We ran DFT (r2SCAN) on Mg5STe4 (space group R3m, #160) and found that its lowest ω_opt(Γ) (< 0 if imaginary) is 28.66 cm⁻¹, its orientation-averaged phonon thermal conductivity at room temperature is 7.642 W m⁻¹ K⁻¹, its in-plane (⊥ c) lattice thermal conductivity at room temperature is 8.523 W m⁻¹ K⁻¹ and its average κL at room temperature (isotopically pure) is 7.937 W m⁻¹ K⁻¹.
When La2ZrScGe2 (space group Immm, #71) is calculated with DFT (PBEsol), the average volume per atom is 25 Å3/atom.
We ran hybrid DFT (HSE06) on K2HgSiSSe3 (space group Cm, #8) and found that its E_form is -0.8 eV per atom.
When CdMg2Cu2 (space group I4/mmm) is calculated with MACE-MPA-0 (machine-learned potential), the average volume per atom is 19 Å3/atom.
We ran DFT (PBEsol) on CdAl2SeTe3 (space group P1, #1) (uniaxial strain ε = +1.5% along [010]) and found that its lowest ω_opt(Γ) (< 0 if imaginary) is 51.39 cm⁻¹, its average high-frequency dielectric constant is 7.959 and its directionally averaged long-wavelength refractive index is 2.821.
We ran HLE17 on TlMgBiBr6 (space group P312) (remark: doubtful) and found that its average electron effective mass is 1.22 m0.
When Ag2TaAsO6 (space group P-1, #2) (at the lattice parameters of Ag2VAsO6) is calculated with DFT (PBEsol), the static dielectric constant is 16.
When As2SnSe5 (space group P1, #1) (at the lattice parameters of Sb2SnSe5) is calculated with r²SCAN+D3(BJ) (remark: without LO-TO splitting), the maximum zone-center phonon frequency (no LO-TO splitting) is 275 cm⁻¹.